First-principles data

According to r2SCAN, Ga<sub>2</sub>AlAs<sub>2</sub>P (Cm) has an avg. distance from P to its 4 NNs of 2.379 Å and an avg. distance from As to its 4 NNs of 2.448 Å.